Simulation summary

formula; space group; system; functional; remark; result
β-Si₃N₄(0001) (6.0 NH₂/nm², 6.0 NH/nm²); -; "C atom (in C3H12HfN3; bonded to 2 H, N and C) of the adsorbed product of the step N-Hf(NH2)(NEtMe)2* + NH3 → N-Hf(NH2)2(NEtMe)* + HNEtMe (earlier: Hf(NEtMe)4 binds at N-H and loses NEtMe as HNEtMe, then NH3 replaces the grafted group's NEtMe with NH2, releasing HNEtMe), adsorbed at an areal density of 0.67/nm²"; PBEsol ΔSCF on r2SCAN+rVV10 geometries; "not checked against measurements; the product may have lower forms"; C 1s CLS relative to C bonded to 2 H, one N and one C in an isolated Hf(NEtMe)4 molecule -1.34 eV
bare GaN(10-10); -; "C atom (in C4H12NSi; bonded to 3 H and Si; one of 2 alike) of reacted SiMe3(NMe2) (split into C4H12NSi (on Ga and N) and CH3 (on Ga)), coverage 1.01 per nm²"; HSE06 ΔSCF on r2SCAN+rVV10 geometries; "not checked against measurements; other products may be lower"; shift in carbon 1s binding energy from its value for C bonded to 3 H and one Si in N,N-dimethyltrimethylsilylamine vapour -0.37 eV
bare Mo(110) surface; -; "C atom (in C2H5; bonded to 2 H and C, and to 3 Mo of the surface) of reacted AlEt3 (split into C4H10Al (on Mo) and C2H5 (on Mo)), adsorbed at an areal density of 0.89/nm²"; PBEsol ΔSCF on r2SCAN+rVV10 geometries; "not checked against measurements; other products may be lower"; core-level C 1s binding-energy shift (relative to C bonded to 2 H, C and Al in gaseous AlEt3, after adding the adsorbate-free surface's work function) 0.12 eV
α-cristobalite SiO₂ (101) with silanol number αOH = 4.9 nm⁻² (single silanols); -; "C atom (in C2H6InO3; bonded to 2 H, O and In) of the adsorbed product of the step O-InMe2* + O3 → O-InMe(CH2-OOOH)* (earlier: InMe3 binds at O-H and loses Me as CH4), adsorbed at an areal density of 0.61/nm²"; HSE06 ΔSCF on r2SCAN+rVV10 geometries; "not checked against measurements; the product may have lower forms"; C 1s CLS (ref.: C bonded to 3 H and In in InMe3 gas) 1.48 eV
bare Ir(111) surface; -; "C atom (in C14H17Ru; bonded to H, 2 C and Ru; one of 7 alike) of the adsorbed product of the step Ru(EtCp)2 → C14H17Ru* + H* (Ru(EtCp)2 dissociates at a C-H bond of an ethyl's CH3), adsorbed at an areal density of 0.98/nm²"; PBEsol ΔSCF on r2SCAN+rVV10 geometries; "not checked against measurements; the product may have lower forms; a charge-transfer final state, so the main line may lie higher"; C 1s binding energy shift relative to C bonded to H, 2 C and Ru in gas-phase Ru(EtCp)2 (1.43, 1.43 and 2.18 Å from its heavy neighbors), with the adsorbate-free surface's work function added 0.51 eV
bare AlN(10-10); -; "C atom (in C3H9Si; bonded to 3 H and Si; one of 2 alike) of reacted SiMe3Cl (split into C3H9Si (on Al and N) and Cl (on Al)), coverage 1.08 per nm²"; r2SCAN ΔSCF on r2SCAN+rVV10 geometries; "not checked against measurements; other products may be lower"; "ΔEB(C 1s) relative to C bound to one Si and 3 H in gaseous (CH3)3SiCl -1.33 eV; initial-state part of the C 1s shift (relative to C bonded to 3 H and Si in gaseous SiMe3Cl) -0.09 eV; final-state (screening) part of the C 1s shift (relative to C bonded to 3 H and Si in gaseous SiMe3Cl) -1.24 eV"
HfO₂(1̄11) (monoclinic, hydroxylated, 2.3 terminal OH nm⁻² + 2.3 bridging OH nm⁻²); -; "C atom (in C5H5Hf; bonded to H, 2 C and Hf; one of 5 alike) of the adsorbed product of the step O-H* + (O)2Hf(C5H5)(NMe2)* → (O)3Hf(C5H5)* + HNMe2 (earlier: HfCp(NMe2)3 binds at O-H and loses NMe2 as HNMe2, then the grafted group loses NMe2 as HNMe2 to another O-H), adsorbed at an areal density of 0.76/nm²"; r2SCAN ΔSCF on r2SCAN+rVV10 geometries; "not checked against measurements; the product may have lower forms"; "C 1s XPS chemical shift vs. C bonded to H, 2 C and Hf in the free HfCp(NMe2)3 molecule 0.19 eV; initial-state part of the C 1s shift (relative to C bonded to H, 2 C and Hf in gaseous HfCp(NMe2)3) 0.93 eV; final-state (screening) part of the C 1s shift (relative to C bonded to H, 2 C and Hf in gaseous HfCp(NMe2)3) -0.74 eV"
bare W(110); -; "C atom (bonded to H and 2 C, and to W of the surface; C-C 1.44 to 1.46 Å, C-surface W 2.51 Å) of intact adsorbed pyridine, coverage 0.88 per nm²"; r2SCAN ΔSCF on r2SCAN+rVV10 geometries; not checked against measurements; "core-level C 1s binding-energy shift (relative to C bonded to H and 2 C in gaseous pyridine, 1.39 and 1.39 Å from its heavy neighbours, after adding the adsorbate-free surface's work function) -1.55 eV; initial-state part of the C 1s shift (relative to C bonded to H and 2 C in gaseous pyridine, 1.39 and 1.39 Å from its heavy neighbours, after adding the adsorbate-free surface's work function) 1.57 eV; final-state (screening) part of the C 1s shift (relative to C bonded to H and 2 C in gaseous pyridine, 1.39 and 1.39 Å from its heavy neighbours, after adding the adsorbate-free surface's work function) -3.12 eV"
bare RuAl(110); -; "C atom (in C8H12Pt; bonded to H and 2 C, and to Ru of the surface; C-C 1.46 to 1.47 Å, C-surface Ru 2.33 Å) of reacted Pt(MeCp)Me3 (split into C8H12Pt (on Al and Ru), CH3 (on Al and Ru) and H (on Ru)), coverage 1.00 per nm²"; RPBE ΔSCF on r2SCAN+rVV10 geometries; "not checked against measurements; other products may be lower"; core-level C 1s binding-energy shift (relative to C bonded to H, 2 C and Pt in gaseous Pt(MeCp)Me3, 1.41, 1.43 and 2.33 Å from its heavy neighbours, after adding the adsorbate-free surface's work function) -1.90 eV
OH-terminated anatase TiO₂(001) (4.7 terminal OH nm⁻²); -; "C atom (in C6H19N2Si, which has no bond to the surface; bonded to 3 H and Si; C-Si 1.86 Å) of reacted SiMe2(NMe2)2 (turned into C6H19N2Si (with H from the slab, with no bond to the surface)), adsorbed at an areal density of 0.78/nm²"; r2SCAN ΔSCF on r2SCAN+rVV10 geometries; "not checked against measurements; the real surface's full reconstruction is left out; other products may be lower"; "ΔEb(C 1s) vs. C bound to 3 H and one Si in gaseous (CH3)2Si[N(CH3)2]2 1.44 eV; C 1s core-level shift in the initial-state approximation, referenced to C bonded to 3 H and Si in gaseous Me2Si(NMe2)2 2.14 eV; ΔE_final(C 1s) (screening part of the BE shift, vs C bonded to 3 H and Si in gas-phase SiMe2(NMe2)2) -0.70 eV"
α-alumina; R3̄c; defect pair of carbon replacing oxygen and carbon replacing oxygen, charge +2, atom: C with 1 C at 1.25 Å and 3 Al at 2.01 to 2.13 Å, part of the defect; PBEsol ΔSCF on r2SCAN geometries; "such values missed their lab check; less sure, as charge may have moved towards the hole"; ΔEB(C 1s) relative to C_Al (q = +1) -6.44 eV
bare CoSi₂(111) slab whose topmost trilayer is Si–Co–Si; -; "C atom (bonded to 3 H and C; one of 2 alike) of intact adsorbed acetone, adsorbed at an areal density of 0.91/nm²"; RPBE ΔSCF on r2SCAN+rVV10 geometries; "not checked against measurements; a bond of the surface opens"; core-level C 1s binding-energy shift (relative to C bonded to 3 H and C in gaseous acetone, after adding the adsorbate-free surface's work function) -1.77 eV